First-principles data

Compound; Case; Functional; Remark; Result
free-standing (001) slab of polar orthorhombic (Pca21) ZrO2 with 2 cation layers; polar axis c, 1×2 cell, with 1 × (O²⁻ added on the positive face and O²⁻ taken off on the negative face) per 53 Å² cell, faces named by its polarization as cut; HSE06 on r²SCAN+rVV10 geometries; "not checked against measurements; the film left that phase as it relaxed, and what it became depends on the search; rough, as the bare film leaves this phase"; per-pair energy of adding charges to the surfaces of the bare film (negative means energetically favourable) -0.933 eV
free-standing (101) slab of polar orthorhombic (Pca21) Hf0.5Zr0.5O2 with 8 cation layers; polar axis c, Hf and Zr in alternate planes, with 1 × (Cl⁻ added on the positive face and H⁺ added on the negative face) per 37 Å² cell; r²SCAN on r²SCAN+rVV10 geometries; "not checked against measurements; the bare film is only metastable"; HCl adsorption energy per pair of charges placed on the faces, relative to the clean slab (negative if exothermic) -3.598 eV